DFT results

Crystal, System, Method, Remark, Result
amorphous InGaZnO4 of low density (4.75 g/cm³), "O atom (bonded to 2 In, 1 Ga and 1 Zn; 3.72 Å from the defect) at interstitial H (charge -1; as H on metal; nearest metals Ga at 1.6 Å, Ga at 2.0 Å, Ga at 2.8 Å, Zn at 3.3 Å and In at 3.4 Å)", LAK on r2SCAN geometries, such values missed their lab check; a learned potential made the glass; usually not the lowest form at this charge, nuclear quadrupole coupling constant C_Q of ¹⁷O -1.22 MHz
amorphous In-Ga-Zn oxide (In:Ga:Zn = 2:2:1), "O atom (bonded to 2 In and 1 Zn; 2.87 Å from the defect) at interstitial H (charge -1; as H on metal; nearest metals Ga at 1.6 Å, In at 2.7 Å, Zn at 2.8 Å, In at 3.1 Å and Ga at 3.5 Å)", DFT-r2SCAN, such values missed their lab check; a learned potential made the glass; usually not the lowest form at this charge; includes a lasting rearrangement of the glass, nuclear quadrupole coupling constant C_Q of ¹⁷O 5.68 MHz; EFG asymmetry parameter η 0.55
"amorphous mixed oxide of indium, gallium and zinc in the atomic proportions 2:1:1", "O atom (bonded to 2 In, 1 Ga and 1 Zn; 2.88 Å from the defect) at interstitial H (charge -1; as H on metal; nearest metals In at 1.8 Å, Ga at 2.6 Å, Zn at 2.7 Å, Zn at 2.7 Å and In at 2.7 Å)", DFT-r2SCAN, "such values missed their lab check; a learned potential made the glass; usually not the lowest form at this charge; includes a lasting rearrangement of the glass; the sign means little, as η is near 1", nuclear quadrupole coupling constant C_Q of ¹⁷O 2.86 MHz; EFG asymmetry parameter η 1
amorphous In-Ga-Zn oxide (In:Ga:Zn = 1:4:1), "O atom (bonded to 3 Ga; 3.17 Å from the defect) at an O vacancy (charge +2; the missing O was bonded to 1 In and 2 Ga; nearest metals In at 2.2 Å, Ga at 2.7 Å, Ga at 2.8 Å, In at 3.3 Å and Ga at 3.5 Å)", LAK on r2SCAN geometries, such values missed their lab check; a learned potential made the glass, nuclear quadrupole coupling constant C_Q of ¹⁷O 3.95 MHz
"amorphous mixed oxide of indium, gallium and zinc in the atomic proportions 3:1:2", "O atom (bonded to 2 In and 1 Ga at 1.86 to 2.23 Å), non-defective cell, melt-quench realization 2", LAK on r2SCAN geometries, such values missed their lab check; a learned potential made the glass, nuclear quadrupole coupling constant C_Q of ¹⁷O 6.36 MHz
"amorphous mixed oxide of indium, gallium and zinc in the atomic proportions 4:1:1", "O atom (bonded to 2 In and 1 Ga; 3.85 Å from the defect) at interstitial H (charge +1; as a hydroxyl; nearest metals In at 2.4 Å, In at 2.8 Å, In at 2.8 Å, In at 2.9 Å and Ga at 3.0 Å)", DFT-r2SCAN, such values missed their lab check; a learned potential made the glass, nuclear quadrupole coupling constant C_Q of ¹⁷O 5.93 MHz; EFG asymmetry parameter η 0.21
"amorphous mixed oxide of indium, gallium and zinc in the atomic proportions 1:1:2", "O atom (bonded to 1 In, 1 Ga and 2 Zn; 3.55 Å from the defect) at interstitial H (charge +1; as a hydroxyl; nearest metals Ga at 2.3 Å, Zn at 2.4 Å, Ga at 2.7 Å, Zn at 2.9 Å and Ga at 3.6 Å)", LAK on r2SCAN geometries, such values missed their lab check; a learned potential made the glass, nuclear quadrupole coupling constant C_Q of ¹⁷O -2.37 MHz